{"compound": "L12 TaRh3", "space_group": "Pm-3m", "system": "(111) surface, 17.8 Å film", "method": "PBEsol", "surface formation energy [J/m²]": 2.77}
{"compound": "Y₂Co₂Zn", "space_group": "#71", "system": "(100) face, 8.1 Å thick", "method": "PBEsol", "N(E) within ~0.2 eV of E_F [states/eV per atom]": 0.907}
{"compound": "BaSr₄Zn", "space_group": "#123", "system": "(110) face, 8.5 Å thick", "method": "PBEsol", "surface formation energy [J/m²]": 0.41}
{"compound": "BaSeS", "space_group": "Cc", "method": "PBEsol", "mean S NN distance [Å]": 2.283, "mean Se NN distance [Å]": 2.283}
{"compound": "Zr₂CoGa", "space_group": "#11", "system": "(010) face, 3.7 Å thick", "method": "vdW-DF3-opt2", "remark": "doubtful: it includes the strain energy of another functional's geometry", "surface formation energy [J/m²]": 1.89}
{"compound": "B1 indium monoselenide", "system": "Ru substituting for In (Ru(In)), sublattice concentration 1/16", "method": "optB86b-vdW", "remark": "doubtful: it includes the strain energy of another functional's geometry", "substitution energy E_sub [eV]": 0.86}
{"compound": "Ba₂Zn", "space_group": "#140", "method": "PBEsol+D3(BJ)", "remark": "doubtful: it includes the strain energy of another functional's geometry", "ΔE_f [eV atom⁻¹]": -0.01}
{"compound": "RuCo6", "space_group": "R-3m", "method": "WC", "N(E) within ~0.4 eV of E_F [states/eV per atom]": 1.281, "spin polarization ratio near the Fermi energy [%]": -40.48, "maximum atom-resolved spin moment [μB]": 1.687}
{"compound": "AgIn4", "space_group": "I4/mmm", "system": "(110) surface, 7.0 Å film", "method": "PBEsol", "WF [eV]": 4.16}
{"compound": "NbPt", "space_group": "P4/mmm", "system": "Zr substituting for Nb, 1 in 16", "method": "r2SCAN+rVV10", "N(E) within ~0.4 eV of E_F [states/eV per atom]": 0.596}
{"compound": "SnSi₃", "space_group": "#115", "system": "neutral Si-site vacancy (V(Si)) (site 1 of 5), 24-atom cell, Sn-rich growth conditions", "method": "r2SCAN", "defect formation enthalpy ΔH_f [eV]": 2.54}
{"compound": "SrVSi₂O₇", "space_group": "#11", "system": "Nb substituting for vanadium (Nb(V)), sublattice concentration 1/4", "method": "r2SCAN", "maximum atom-resolved spin moment [μB]": 0.786}
{"compound": "MnCu₂Al Heusler alloy", "system": "(110) face, 4.1 Å thick", "method": "LDA", "remark": "doubtful: it includes the strain energy of another functional's geometry", "surface formation energy [J/m²]": 1.88}
{"compound": "HfTiMoSi₆", "space_group": "#3", "system": "neutral Hf antisite on the Mo site (Hf(Mo)), supercell of 36 atoms", "method": "r2SCAN+SOC", "N(E) within ~0.4 eV of E_F [states/eV per atom]": 0.271}
{"compound": "MnPtSe₂S₂", "space_group": "#10", "method": "r2SCAN+rVV10", "remark": "not the ground state", "polycrystalline shear modulus in the Voigt-Reuss-Hill approximation [GPa]": 24.79, "E_VRH [GPa]": 61.98, "maximum atom-resolved spin moment [μB]": 3.287, "Poisson's ratio (Voigt–Reuss–Hill average)": 0.250}
{"compound": "MoPd₃Rh₅", "space_group": "#44", "method": "MACE-MPA-0 (machine-learned potential)", "polycrystalline shear modulus in the Voigt-Reuss-Hill approximation [GPa]": 101.9, "E_VRH [GPa]": 265.4, "max. Γ phonon freq. (computed cell) [cm^-1]": 206.5, "formation energy referenced to the I4/mmm phases of MoPd₈ and MoRh₈ [meV per atom]": 50.15, "Poisson's ratio (Voigt–Reuss–Hill average)": 0.302, "speed of sound (longitudinal, polycrystalline) [km/s]": 5.546}
{"compound": "KInSe", "space_group": "Cmcm", "method": "HSE06", "remark": "doubtful: it includes the strain energy of another functional's geometry", "ΔE_f [eV atom⁻¹]": -0.90}
{"compound": "Cd₇Se₆Te", "space_group": "#160", "system": "neutral Se-site vacancy (V(Se)) (site 1 of 6), 42-atom simulation cell, with respect to the elemental phases", "method": "PBEsol", "defect formation enthalpy ΔH_f [eV]": 2.58}
{"compound": "In₆AlSb₇", "space_group": "#44", "system": "neutral In-site vacancy (V(In)) (site 2 of 3), supercell of 28 atoms", "method": "HSE06", "calculated E_LUMO − E_HOMO [eV]": 0.000}
{"compound": "In3Ga2As3Sb2", "space_group": "Imm2", "system": "(100) surface, 8.6 Å film", "method": "SOGGA", "remark": "doubtful: it includes the strain energy of another functional's geometry", "surface formation energy [J/m²]": 0.49}
{"compound": "Sr3Ag3Zn8", "space_group": "C2/m", "system": "Al substituting for Zn (5-fold site), 1 in 16", "method": "r2SCAN", "lattice parameter a [Å]": 14.29, "lattice parameter b [Å]": 9.409, "unit-cell edge length c [Å]": 4.504, "average nearest-neighbor distance at the 5-coordinate dopant site [Å]": 2.679, "change in average atomic volume [%]": 0.347}
{"compound": "MgScSe₂", "space_group": "#164", "system": "Cl substituting for Se (Cl(Se)) (next to 3 Mg and 3 Sc), sublattice concentration 1/18", "method": "HSE06", "substitution energy E_sub [eV]": 1.28}
{"compound": "MgHfAl₂", "space_group": "#123", "system": "neutral Mg antisite on the Hf site (Mg(Hf)), supercell of 32 atoms", "method": "LDA", "N(E) within ~0.4 eV of E_F [states/eV per atom]": 0.360}
{"compound": "Ta3Pd", "space_group": "Cmmm", "system": "(010) surface, 11.0 Å film", "method": "r2SCAN", "N(E) within ~0.2 eV of E_F [states/eV per atom]": 0.932}
{"compound": "PdAu₂Cu₂Zn₂", "system": "film with its surfaces parallel to the (001) planes, ≈12-Å-thick layer with the outermost Au substituted by In, indices in the ordered crystal's lattice basis", "method": "SG4", "WF [eV]": 4.16}
{"compound": "HgSe (mercury selenide)", "space_group": "#31", "system": "(100) face, 15.8 Å thick", "method": "HSE06", "average nearest-neighbor distance [Å]": 2.571, "separation of the film's two opposite outermost atomic planes [Å]": 16.00, "closest atom–atom distance [Å]": 2.562}
{"compound": "MnFe₂PdNi₂", "space_group": "#99", "system": "(110) face, 7.4 Å thick", "method": "HSE06", "remark": "doubtful: it includes the strain energy of another functional's geometry", "surface formation energy [J/m²]": 1.60}
{"compound": "RbNa₂AuO₂", "space_group": "#58", "method": "DD-RSH-CAM", "calculated largest E_g near the Fermi energy [eV]": 5.226, "calculated E_LUMO − E_HOMO [eV]": 5.226}
{"compound": "HfNb₂Mo₈", "space_group": "#12", "system": "(110) face, 9.3 Å thick", "method": "r2SCAN+rVV10+SOC", "N(E) within ~0.2 eV of E_F [states/eV per atom]": 0.901}
{"compound": "SrLaZn₂Si₂", "system": "film with its surfaces parallel to the (112̄0) planes, with a thickness of about 8 Å, orientation given in the ordered crystal's own axes", "method": "r2SCAN", "calculated electronic band gap [eV]": 0.00}
{"compound": "Hf₃Te₂", "space_group": "#139", "method": "r2SCAN+rVV10", "ΔE_f [eV atom⁻¹]": -0.70}
{"compound": "TiTa2NbC3", "space_group": "R3m", "system": "neutral C vacancy (next to 3 Nb and 3 Ta), 28-atom cell", "method": "PBEsol", "N(E) within ~0.4 eV of E_F [states/eV per atom]": 0.533}